Simulation summary

Compound; Symmetry; System; Theory; Remark; Hole effective mass (harmonic mean over directions) [m0]; expt.
In2SeS; P63mc; sheet, 3 layers; r2SCAN+D3(BJ); -; 4.153; -
TiHf2SiO8; Imm2; -; PBEsol; -; 1.768; -
pyrite-type TiO2; -; -; PBE; -; 0.774; TiO2 (anatase, I41/amd): hole mass 0.8 m_e (298 K)
NbSe2Br2; P-1; freestanding sheet, 1 layer; PBEsol; doubtful; 2.952; -
W2SSe2Te; Cm; -; rev-vdW-DF2; -; 0.995; -
M-TaYO4; -; -; r2SCAN; -; 1.863; -
ordered Cd0.8Zn0.2Te; Imm2; -; r2SCAN; -; 0.208; -
Ge2PBr; Pmn2_1; -; PBE; -; 0.416; -